Simulation summary

MgZn6O7 (C2/m, #12) (fixed CdZn6O7 cell) was studied in LDA, where its calculated band gap equals 1.4 eV.
RbNaSe (Cmcm) was studied in MACE-MPA-0 (machine-learned potential) (remark: without LO-TO splitting), where its highest-frequency Γ mode without LO–TO splitting equals 249 cm⁻¹.
Within HSE03, Ba2ZrTiO6 (Pmm2, #25) (at a pressure of 3 GPa) is found to have a calculated minimum direct energy gap of 4.039 eV.
ZnSnO2 (P4mm, #99) was studied in LDA, where its average volume per atom equals 16 A^3/atom.
Sn2Si7C (P1) (-2.4% biaxial strain in the (001) plane) was studied in GFN1-xTB (tight binding), where its average volume per atom equals 20 A^3/atom.
Within revPBE, HfW2TiO8 (Cmm2, #35) (ε_biax = -0.75% in the (001) plane) is found to have an electronic density of states near the Fermi level (within about 0.4 eV) of 0.478 states/eV per atom, a strain energy of 1.539 meV atom⁻¹ and a ⟨σ∥⟩ (tension positive) of -2.312 GPa.
Within LDA, ZrSi (Cmmm) (on the lattice of TiSi) is found to have an electronic density of states near the Fermi level (within about 0.2 eV) of 0.343 states/eV per atom.
spinel cadmium thioaluminate was studied in WC, where its directional harmonic mean hole mass ⟨1/mh*⟩⁻¹ equals 0.647 m_e.
Within GGA-PBEsol, CrMnO4 (Cmmm, #65) (uniaxial [100] strain of -2.25%) is found to have an a of 6.068 Å, a unit cell dimension b of 6.205 Å, a lattice constant c of 2.878 Å, a crystal density of 5.238 g/cm^3, an average nearest-neighbor distance of 1.861 Å and a minimum distance from O to its nearest neighbors of 1.846 Å.
Within r²SCAN, In3Sn (Cmmm) (remark: without LO-TO splitting) is found to have a highest-frequency Γ mode without LO–TO splitting of 109 cm⁻¹.
Li3Cu (Pm-3m) was studied in GGA-PBE, where its incompressibility equals 27 GPa.
thortveitite-type magnesium pyroarsenate was studied in GW (G0W0 from PBEsol), where its calculated band gap equals 5.9 eV.